Computed values

- LaO3Sc (space group P-6m2, hexagonal): r2SCAN meta-GGA (remark: doubtful: it includes the strain energy of another functional's geometry) ΔH_f -3.43 eV per atom
- Pd2Zr (space group I4/mmm, tetragonal): DFT-LDA ΔH_f -0.78 eV per atom
- Al2C2HfZr3 (space group P3m1, trigonal): r2SCAN meta-GGA ΔH_f -0.78 eV per atom
- zinc blende CdSe: PET-OMAD-S (machine-learned potential) ΔH_f -0.57 eV per atom [measured: CdSe (α, P63mc): formation enthalpy -146.8 kJ/mol (298.15 K, Knudsen/torsion effusion)]